A C atom (in C4H10Al; bonded to 3 H and C; 1.5 Å above the adsorbate-free surface's top heavy atom) of reacted AlEt3 (split into C4H10Al (on O) and C2H5 (on Zn)) on hydroxylated wurtzite ZnO(0001), with 5.6 bridging OH per nm² (coverage 0.92 per nm²) was studied in HSE06 ΔSCF on r2SCAN+rVV10 geometries (remark: not checked against measurements; the slab has an unscreened polarization field; other products may be lower), where its C 1s CLS (zero at C attached to 3 H and C in gas-phase AlEt3) equals -2.23 eV.
Within r2SCAN on HSE06 geometries, Si on Al's site next to Ti on Al's site in wurtzite AlN [P63mc] (charge -1, spin 3/2, about C1 symmetry, nucleus: Al with 4 N at 1.89 to 1.96 Å, 2.87 Å from the atom with the most spin) is found to have a ²⁷Al nuclear quadrupole coupling constant (NQCC) of -4.44 MHz and a Voronoi atomic spin population ρ of 0.165 electrons.
one P guest atom on free-standing monolayer 1H-WS$_2$ with a top-and-bottom pair of V_S (closest possible) (atom at the site where it lands) was studied in r2SCAN+rVV10, where its distance along the surface normal from the sheet mid-plane equals 1.51 angstrom, its Bader net charge Q_P equals -0.56 e, its local magnetic moment of P (PAW sphere) equals 0.19 Bohr magnetons, its nearest-neighbour P(guest)–W(sheet) separation equals 2.35 angstrom, its largest sheet-atom displacement equals 0.23 angstrom and its total spin magnetic moment equals 1 Bohr magnetons.
Within r2SCAN+rVV10, a shorted capacitor of polar (Pca21) Hf0.5Zr0.5O2 (001) between Hf(0001) electrodes (8 cation planes thick, ordered alloy, hcp Hf strained to fit the film, abrupt single-domain model, polarization counted from cubic fluorite) (remark: not checked against measurements; the electrode is strained by up to 5.1%) is found to have an electric field across the film thickness (negative when opposing the polarisation) of 3.2 MV/cm.
Within HSE06 on r2SCAN+rVV10 geometries, an unsupported 6-cation-layer Hf$_{0.5}$Zr$_{0.5}$O$_2$ (100) slab cleaved from the centrosymmetric orthorhombic Pbcn phase (Miller indices referred to a 4.9 × 5.7 × 5.2 Å cell, alternating Hf and Zr planes, 1 H$_2$O adsorbed per 30 Å² cell on each surface) (remark: the same calculation in r2SCAN+rVV10 missed its lab check; the bare film is only metastable) is found to have an average adsorption energy E$_{ads}$ per H$_2$O molecule, referenced to the clean slab (negative if favourable) of -1.790 eV.
Within r2SCAN+rVV10, nitrogen atom adsorbed on the clean (110) facet of GaP (adsorbate density 0.80 nm^-2) (remark: a bond of the surface opens) is found to have a net QTAIM charge of the adsorbate of -1.73 e, an adsorption-induced vacuum level shift of -0.05 eV and a size of the Hirshfeld-partitioned spin moment on the adsorbed species of 0.26 Bohr magnetons.
Within r2SCAN on r2SCAN+rVV10 geometries, the reaction Si-O + NH3 → Si-NH2 + H-O of one molecule with one Si-O bond in densified amorphous SiO2 (at one 1.64 Å bond picked for a low transition state, with the attacked Si bonded to 4 O, and the leaving O to 2 Si at an angle of 122° to the bond) (remark: not checked against measurements; the glass is a bond-switching model) is found to have an encounter complex energy relative to the infinitely separated molecule and glass of -0.13 eV.
An O atom (neighbours Ga at 1.83 Å (which has 4 O), Zn at 2.01 Å (4 O), In at 2.11 Å (4 O); 2.61 Å from the defect) at an O vacancy holding one H (charge -1; as H on metal; the missing O was bonded to 1 In, 1 Ga and 1 Zn; nearest metals Ga at 1.7 Å, Zn at 1.7 Å, In at 2.4 Å, Ga at 2.6 Å and In at 2.9 Å) in amorphous InGaZnO4 was studied in LAK ΔSCF on r2SCAN geometries (remark: not checked against measurements; a learned potential made the glass; it may ionize in a larger cell; metals trap two of the electrons, and in HSE06 such forms are almost never as stable as charge +1; without the cell's charged background, about 0.2 eV higher per unit of positive charge), where its O 1s XPS binding energy shift vs. the mean over O atoms in the defect-free film equals 0.11 eV.
N_O near the a-Al$_2$O$_3$/a-InGa$_3$Zn$_2$O$_8$ interface (a-InGa$_3$Zn$_2$O$_8$ side of interface 1, d = 0.2 Å) was studied in r2SCAN (remark: one site in one model; a metastable level in HSE06; the glass itself may hold the carrier; the same calculation in HSE06 missed its lab check), where its trap energy E$_T$ − E$_V$ for the +1/0 transition, with respect to the a-InGa$_3$Zn$_2$O$_8$ valence band equals 0.89 eV.
Within RPBE ΔSCF on r2SCAN+rVV10 geometries, a surface Co atom (bonded to 9 Co, and to O and C of the adsorbate; 0.1 Å above the adsorbate-free surface's top heavy atom) beside the adsorbed product of the step W(CO)5* → W(CO)4* + CO* (earlier: W(CO)6 dissociates at its bond to CO) on bare Co(0001) slab (1.19 nm⁻² coverage) (remark: its lab check passed, but had no case like this; the product may have lower forms; about the mean of a spin-split line) is found to have a Co 2p3/2 chemical shift referenced to the substrate's own Co 2p3/2 line of -0.17 eV.
Within LC-ωPBE-D3(BJ)/SMD//B3LYP-D4 with no outer waters and a literature proton hydration energy, the loss of H⁺ from the neutral complex [Cr(C$_2$H$_5$O$_7$P$_2$)(H$_2$O)$_4$] to give [Cr(C$_2$H$_5$O$_7$P$_2$)(OH)(H$_2$O)$_3$]⁻ in water (ligand, in any protonation state: 1-hydroxyethane-1,1-diphosphonate) (remark: the same calculation in ωB97M-V/SMD missed its lab check; the method's mean absolute error on like measurements is 4.1 log units) is found to have a pKa value at 25 °C of 4.6.
InAs (F-43m) with Pb replacing 1.56% of the In atoms (2.8×10²⁰ cm⁻³) (periodically repeated neutral impurity, at the pure host's r2SCAN+rVV10 lattice constants, SOC not included) was studied in r2SCAN (remark: not checked against measurements; its carriers are neither clearly free nor bound), where its conduction band edge shift ΔE$_c$ on doping (lowest split level) equals -0.085 eV, its spectral weight of the lowest level of the split conduction band edge equals 92 %, its energy of the second-lowest split conduction-band-edge level in the doped crystal relative to the undoped edge equals 0.572 eV and its fraction of conduction-band-edge spectral weight in the second lowest of the split levels equals 7 %.